Simulation summary

Co$_{4}$Al$_{3}$Ge (space group P4/mmm) by MACE-MPA-0 (machine-learned potential) → min. optical phonon freq. at Γ (imag. as negative) 110.0 cm^-1
NaZnP (space group P63/mmc) by GW (G0W0 from r²SCAN) → calculated E$_{g}$ (direct) 2.165 eV
SiSn$_{3}$O$_{8}$ (space group C2/m) by r2SCAN → average nearest-neighbor distance at the 6-coordinate Si site 1.829 Å
BeCd$_{3}$Te$_{3}$S (space group Cm) by r2SCAN (remark: without LO-TO splitting) → highest Γ-point phonon frequency 498 cm^-1
MgHg$_{2}$ZnSe$_{4}$ (space group R3m), +2.4% uniaxial strain along [0001] by GAM → min. optical phonon freq. at Γ (imag. as negative) 21.35 cm^-1
HgZnCdSe$_{3}$ (space group Cc), +2% uniaxial strain along [010] by HSE06 → calculated energy gap 1.0 eV
SnTe$_{2}$ (space group P6$_{3}$/mmc) by r²SCAN+rVV10 → mean atomic volume 31 Å^3/atom
La$_{2}$Al$_{3}$Ge (space group P-6m2) by optB86b-vdW → DOS within ~0.2 eV of E$_{F}$ 0.456 states/eV per atom
MoCoRh5Pb (space group Pmmm) by r2SCAN → ρ$_{calc}$ 12.57 g/cm^3, nearest-neighbor distance averaged over all atoms 2.650 Å, unit-cell parameter a 3.796 Å, lattice constant b 5.480 Å, lattice constant c 5.566 Å, average nearest-neighbor distance at the 12-coordinate Pb site 2.783 Å
RhPSe (space group P2$_{1}$3) by LDA (remark: without LO-TO splitting) → highest Γ-point phonon frequency 398 cm^-1
CsGeF$_{3}$ (space group R3c) by r²SCAN+SOC (remark: doubtful) → electron band mass 0.82 mₑ
Au3ZnAl2 (space group P4/mmm), on the lattice of Ni3ZnAl2 by HISS → DOS within ~0.2 eV of E$_{F}$ 0.161 states/eV per atom
H2AlCoO4 (space group Cm) by r2SCAN → direction-averaged optical dielectric constant 4.807, static refractive index n(0) averaged over directions 2.192
pyrite-type NiAs2 (space group Pa-3) by r2SCAN → enthalpy of formation -0.3 eV/atom
Rb$_{2}$VMnF$_{6}$ (space group Fm-3m) by r2SCAN (remark: without LO-TO splitting) → highest Γ-point phonon frequency 496 cm^-1
LiInO$_{2}$ (space group P3m1) by PBEsol (remark: without LO-TO splitting) → highest Γ-point phonon frequency 581 cm^-1
Sn$_{2}$HfGeN$_{4}$ (space group Cm) by SevenNet-0 (machine-learned potential) → enthalpy of formation -0.3 eV/atom
Ga$_{7}$NP$_{3}$Sb$_{3}$ (space group R3m) by PET-OMat-S (machine-learned potential) → mean atomic volume 23 Å^3/atom
Cu$_{3}$AsSe$_{4}$ (space group P-43m) by PET-OMat-S (machine-learned potential) → bulk elastic modulus 64 GPa
K$_{2}$AgSbO$_{4}$ (space group I-4), +2% biaxial strain in the (001) plane by HSE06 → calculated E$_{g}$ (direct) 2.567 eV, energy relative to the unstrained structure 2.322 meV atom⁻¹, average in-plane normal stress (+ tensile, − compressive) 1.077 GPa
ScNb2Si (space group P4/mmm) by RPA@r²SCAN → enthalpy of formation -0.3 eV/atom
Hf$_{2}$WAg (space group P4/mmm) by r2SCAN → mean atomic volume 19 Å^3/atom
TaCr2N (space group Cmmm) by HSE06 → calculated energy gap 0.0 eV
Ti$_{3}$CN$_{2}$ (space group I4/mmm) by PBEsol (remark: without LO-TO splitting) → highest Γ-point phonon frequency 635 cm^-1